* AuCu$_2$Al in Pmmm, #47, in the unit cell of AuCu$_2$Zn: HSE calculated bandgap 0.00 eV
* CaZrSn$_2$O$_7$ in C2, #5, in the unit cell of CaZrTi$_2$O$_7$: HSE calculated bandgap 4.76 eV
* BaMgAu2Zn2 in P-3m1, on the lattice of BaMgAu2Al2: MGGAC calculated bandgap 0.00 eV
* Ti$_2$W$_2$N$_3$ in I4/mmm, #139: HSEsol calculated bandgap 0.00 eV
* Y$_2$Sc$_2$Si$_2$N in I4/mmm, #139, in the unit cell of Y$_2$Sc$_2$Ge$_2$N: HISS calculated bandgap 0.00 eV
* NaGeP in R3m, #160: vdW-DF calculated bandgap 0.64 eV
* Sc3Zr in P4/mmm: LDA calculated bandgap 0.00 eV
* ilmenite-type ZnTiO$_3$, +2.4% (0001) biaxial strain, out-of-plane dimension fixed: HSE calculated bandgap 4.70 eV; vs experimental value: unstrained ZnTiO3 (R-3): band gap 3.1 eV
* Cd$_6$Te$_4$SSe in Cm, #8: r²SCAN50 calculated bandgap 3.78 eV
* KScSeTe in R3m, #160: PBE0-1/3 calculated bandgap 2.92 eV
* Ga$_5$P$_3$Sb$_2$ in R3m, #160: HSE calculated bandgap 0.40 eV
* Sr$_2$Zn$_2$OSe$_2$F$_2$ in I4/mmm, #139: HSE calculated bandgap 3.40 eV
* zinc-blende GaAs in F-43m: LAK calculated bandgap 1.42 eV; vs experimental value: band gap 1.35 eV (ZnS type, 298 K)
* Li$_2$ZrI$_6$ in R$\bar{3}$, #148: LDA calculated bandgap 1.70 eV
* cubic ZnSe: evGW0@PBEsol calculated bandgap 2.52 eV; vs experimental value: band gap 2.8 eV (bulk)
* Rb4ZnSb2 in R-3m: DD-RSH-CAM calculated bandgap 1.78 eV
* AlB$_2$N$_3$ in I$\bar{4}$m2, #119, under 12 GPa pressure: GW (G0W0 from HSE06) calculated bandgap 5.08 eV
* GaAlSb$_2$ in P2$_1$/m, #11: SCAN calculated bandgap 0.22 eV
* LuAgSe$_2$ in P2/m, #10: RS-DDH calculated bandgap 2.32 eV
* AuBiIn in F$\bar{4}$3m, #216: BEEF-vdW calculated bandgap 0.00 eV
* Sr$_3$PbO$_4$ in Pm$\bar{3}$m, #221, in the unit cell of Sr$_3$CaO$_4$: SCAN calculated bandgap 1.63 eV
* Hf$_2$W$_3$Mn in R$\bar{3}$m, #166: optPBE-vdW calculated bandgap 0.00 eV
* GeAsSe in Pnna: HSE06+D3(BJ) calculated bandgap 2.36 eV
* LaAu$_2$Si$_2$ in I4/mmm, #139: HSEsol calculated bandgap 0.00 eV
* CsK$_3$Au$_2$BiSb in Pm, #6: r²SCAN calculated bandgap 1.08 eV
* MgSn$_2$S$_2$Se in Immm, #71, in the unit cell of MgPb$_2$S$_2$Se: r²SCAN0 calculated bandgap 1.34 eV
* Sn$_3$GeSe$_4$ in Cm, #8: r²SCAN calculated bandgap 1.38 eV
* Be$_3$MgSeTe$_3$ in R3m, #160, -0.8% [0001] uniaxial strain: RS-DDH calculated bandgap 2.48 eV
* In$_5$P$_4$As in I$\bar{4}$m2, #119: HSE calculated bandgap 1.15 eV
* ZnHfN$_2$ in P3m1, #156: HSE calculated bandgap 3.02 eV
* Li$_3$CuCl$_4$ in R3m, #160: LDA calculated bandgap 2.21 eV
* Cd$_3$Sn$_3$Se$_5$Te in P3m1, #156: r²SCAN calculated bandgap 0.70 eV